{"compound": "MoVSe4", "space_group": "Pmma, no. 51", "system": "Cl_Se (next to 1 Mo and 2 V), with 12.5% chlorine", "method": "PBEsol+DMFT", "maximum long-time d-shell magnetic moment in the paramagnetic phase [μ_B]": 0.459, "largest instantaneous d-electron local moment [μ_B]": 1.882}
{"compound": "mu-Nb7Fe6(10-11) surface", "system": "4.2 Å thick film", "method": "PBEsol+DMFT", "maximum long-time d-shell magnetic moment in the paramagnetic phase [μ_B]": 1.887, "largest instantaneous d-electron local moment [μ_B]": 2.422, "QP mass enhancement": 3.110}
{"compound": "RbMgRhCl6(11-20) surface", "space_group": "P312, no. 149", "system": "9.4 Å thick film", "method": "PBEsol+DMFT", "maximum long-time d-shell magnetic moment in the paramagnetic phase [μ_B]": 0.039, "largest instantaneous d-electron local moment [μ_B]": 1.088}
{"compound": "L21 MnCo2Si", "method": "PBEsol+DMFT", "maximum long-time d-shell magnetic moment in the paramagnetic phase [μ_B]": 3.298, "largest instantaneous d-electron local moment [μ_B]": 3.498}
{"compound": "CaCuF5", "space_group": "C2/c, no. 15", "method": "PBEsol+DMFT", "remark": "not the ground state", "maximum long-time d-shell magnetic moment in the paramagnetic phase [μ_B]": 1.801, "largest instantaneous d-electron local moment [μ_B]": 1.847}
{"compound": "Fe5Si3", "space_group": "Im-3m, no. 229", "system": "Mn_Fe (next to 8 Fe), with 5% manganese", "method": "PBEsol+DMFT", "maximum long-time d-shell magnetic moment in the paramagnetic phase [μ_B]": 2.573, "largest instantaneous d-electron local moment [μ_B]": 2.940}
{"compound": "ScTiNi2", "space_group": "P4/mmm, no. 123", "system": "Pt_Ni, with 12.5% platinum", "method": "PBEsol+DMFT", "maximum long-time d-shell magnetic moment in the paramagnetic phase [μ_B]": 0.145, "largest instantaneous d-electron local moment [μ_B]": 1.627}
{"compound": "Cu2TlAlSe4", "space_group": "I-42m, no. 121", "system": "Ni_Cu, 1 out of 8", "method": "PBEsol+DMFT", "maximum long-time d-shell magnetic moment in the paramagnetic phase [μ_B]": 0.901, "largest instantaneous d-electron local moment [μ_B]": 1.030}
{"compound": "CrAu5", "space_group": "Cmmm", "system": "neutral Cr vacancy, 24-atom cell", "method": "PBEsol+DMFT", "maximum long-time d-shell magnetic moment in the paramagnetic phase [μ_B]": 4.433, "largest instantaneous d-electron local moment [μ_B]": 4.502}
{"compound": "NiCu3", "space_group": "Pm-3m, no. 221", "method": "PBEsol+DMFT", "maximum long-time d-shell magnetic moment in the paramagnetic phase [μ_B]": 0.145, "largest instantaneous d-electron local moment [μ_B]": 0.954, "QP mass enhancement": 1.298}
{"compound": "titanium monosilicide", "space_group": "Cmcm, no. 63", "method": "PBEsol+DMFT", "maximum long-time d-shell magnetic moment in the paramagnetic phase [μ_B]": 0.070, "largest instantaneous d-electron local moment [μ_B]": 1.641, "QP mass enhancement": 1.143}
{"compound": "MgRh2BiO6", "space_group": "R3, no. 146", "system": "C_O (3-fold site), 1 out of 24", "method": "PBEsol+DMFT", "maximum long-time d-shell magnetic moment in the paramagnetic phase [μ_B]": 0.124, "largest instantaneous d-electron local moment [μ_B]": 1.354}
{"compound": "BaSrBi2NiTe2O12", "space_group": "R3, no. 146", "method": "PBEsol+DMFT", "maximum long-time d-shell magnetic moment in the paramagnetic phase [μ_B]": 1.864, "largest instantaneous d-electron local moment [μ_B]": 1.903}
{"compound": "Ni7As2Te", "space_group": "I4/mmm, no. 139", "system": "Zn_Ni (12-fold site), with 14.3% zinc", "method": "PBEsol+DMFT", "maximum long-time d-shell magnetic moment in the paramagnetic phase [μ_B]": 0.087, "largest instantaneous d-electron local moment [μ_B]": 0.994}
{"compound": "CoTeS2", "space_group": "R-3m, no. 166", "method": "PBEsol+DMFT", "maximum long-time d-shell magnetic moment in the paramagnetic phase [μ_B]": 0.122, "largest instantaneous d-electron local moment [μ_B]": 1.308}
{"compound": "Mn2IrAl", "space_group": "F-43m, no. 216", "system": "V_Mn[0] (next to 4 Ir and 4 Mn), 32-atom host supercell", "method": "PBEsol+DMFT", "maximum long-time d-shell magnetic moment in the paramagnetic phase [μ_B]": 3.644, "largest instantaneous d-electron local moment [μ_B]": 3.798}